Computed values

* CH3 adsorbed on Al/Co-terminated CoAl(110) precovered with 7.7 CH3 per nm², 0.91 nm² cell: rev-vdW-DF2 (remark: the program warned about an electronic state) adsorbate net charge from Bader charge analysis -0.52 e, adsorption-induced work function change 0.02 eV, top harmonic vibrational frequency of the adsorbed species 2962 cm-1
* CH3CH2OH on ruthenium(0001) with a Me-amd precoverage of 3.1 per nm², 1.59 nm² cell, Me-amd: N,N'-dimethylacetamidinate: rev-vdW-DF2 adsorbate net charge from Bader charge analysis -0.10 e, adsorption-induced work function change 0.09 eV, top harmonic vibrational frequency of the adsorbed species 3223 cm-1
* SiH3SiHSiH3 adsorbate on RhSi(011) in the MnP structure type (axis setting b < a < c), Si-terminated and precovered with 8.8 Cl atoms per nm², 1.58 nm² cell: rev-vdW-DF2 (remark: an adsorbed state may be short-lived) adsorbate net charge from Bader charge analysis 0.75 e, adsorption-induced work function change -0.40 eV, top harmonic vibrational frequency of the adsorbed species 2209 cm-1
* OH on bare silicon(111), (2×2) with adatoms and rest atoms, coverage 0.65 per nm², intact: r2SCAN+rVV10 (remark: the gap nearly closes, so it's sensitive to the cell and method; some Bader basins are ill defined) Q_Bader(adsorbate), net -0.83 e
* SiH3(NiPr2) on the rutile TiO2 (110) surface, bare, coverage 0.87 per nm², intact: r2SCAN+rVV10 (remark: at best metastable, as a reacted form is lower in r2SCAN+rVV10) Q_Bader(adsorbate), net 0.11 e, vacuum level shift upon adsorption -0.85 eV
* CF2 adsorbed on Ge(111), with one H on each top Ge atom, coverage 0.80 per nm², intact: r2SCAN+rVV10 (remark: at best metastable, as a reacted form is lower in r2SCAN+rVV10) Q_Bader(adsorbate), net -0.21 e, vacuum level shift upon adsorption 0.31 eV
* Mo(CO)6 on unpassivated, bare Ta(110), coverage 0.81 per nm², intact: r2SCAN+rVV10 Q_Bader(adsorbate), net -6.13 e, work function change upon adsorption 0.12 eV
* ScCp3 adsorbed on Al/Sc-terminated Al3Sc(111) precovered with 6.9 CH3 per nm², 2.03 nm² cell: rev-vdW-DF2 adsorbate net charge from Bader charge analysis -0.04 e, adsorption-induced work function change 0.00 eV, top harmonic vibrational frequency of the adsorbed species 3164 cm-1
* Br2 adsorbate on a bare m-ZrO2(-111) slab, coverage 0.75 per nm², intact: r2SCAN+rVV10 (remark: at best metastable, as a reacted form is lower in r2SCAN+rVV10) Q_Bader(adsorbate), net -0.10 e, vacuum level shift upon adsorption -0.07 eV
* Hf(HCl)(NH)Cl on the mixed hafnium/nitrogen-terminated HfN (100) surface: rev-vdW-DF2 adsorbate net charge from Bader charge analysis -0.58 e, work function shift on adsorption at 1 adsorbate per 1.03 nm² 0.05 eV, top harmonic vibrational frequency of the adsorbed species 3436 cm-1
* enol-Hacac(ads) on pristine TiC(100), coverage 0.82 per nm², intact: r2SCAN+rVV10 (remark: a bond of the surface opens) Q_Bader(adsorbate), net -0.83 e, work function change upon adsorption -0.84 eV
* CO adsorbed on Ru/Si-terminated CsCl-type RuSi(110) precovered with 8.2 SiCl per nm², 0.97 nm² cell: rev-vdW-DF2 (remark: the layer rearranges into a lower form than its reference; the search may have missed a lower arrangement of the layer; the layer is metastable) adsorbate net charge from Bader charge analysis -0.22 e, adsorption-induced work function change -0.02 eV, top harmonic vibrational frequency of the adsorbed species 1964 cm-1
* SiH3* on CH3-precovered Si-terminated t-WSi2(112) (4.8 CH3 per nm²), 1.24 nm² cell: rev-vdW-DF2 adsorbate net charge from Bader charge analysis -0.17 e, adsorption-induced work function change 0.16 eV, top harmonic vibrational frequency of the adsorbed species 2093 cm-1
* O2 adsorbed on α-Al2O3(1-102) fluorinated to 8.2 terminal (μ1) F and 8.2 bridging F per nm², coverage 0.82 per nm², intact: r2SCAN+rVV10 (remark: the surface is metastable, as it has a lower form) Q_Bader(adsorbate), net 0.00 e, vacuum level shift upon adsorption -0.06 eV, magnitude of the net Hirshfeld spin moment on the adsorbate 1.99 Bohr magnetons
* H2 adsorbed on Rh(211) precovered with 2.2 (MeCp) per nm², 1.78 nm² cell: rev-vdW-DF2 (remark: an adsorbed state may be short-lived; it may split as it lands) adsorbate net charge from Bader charge analysis -0.04 e, adsorption-induced work function change -0.02 eV, top harmonic vibrational frequency of the adsorbed species 2425 cm-1
* B2H6 on the unhydroxylated clean wz-ZnO(10-10) surface, coverage 0.75 per nm², intact: r2SCAN+rVV10 (remark: at best metastable, as a reacted form is lower in r2SCAN+rVV10) Q_Bader(adsorbate), net 0.05 e, vacuum level shift upon adsorption -0.34 eV